crystal & space group & functional & result \\
\hline
GaTeF & Pnnm & r2SCAN & ε∞ 5.59 \\
Al₃SiCN₃ & Pmn2₁ & r2SCAN+D4 & mean atomic volume 10.3 Å³ per atom \\